| Formula | Symmetry | Functional | Computed band-gap energy [eV] |
|---|---|---|---|
| SrB4Se7 | Pmn2_1 | r²SCAN | 2.63 |
| InAlTeO6 | P-31c | HSE06 | 3.94 |
| NaCo(CO3)2 | R-3 | HSE06 | 4.17 |
| CaZrIrO6 | P-31c | r²SCAN | 0.85 |
| C9H15ClN2O3 | P2_1 | HSE06 | 4.65 |
| Ca3Ag4Al2 | C2/m | r²SCAN | 0.00 |
| BaAg2Te2 | I4/mmm | HSE06 | 1.48 |
| BaAgN | C2/m | HSE06 | 0.00 |
| Pt2IrSe6 | C2/m | r2SCAN+rVV10 | 0.00 |
| FeGaGe | Fddd | r²SCAN | 0.00 |
| CaTcCl6 | C2/m | HSE06 | 3.14 |
| ZnGaAlO4 | Imma | HSE06 | 5.11 |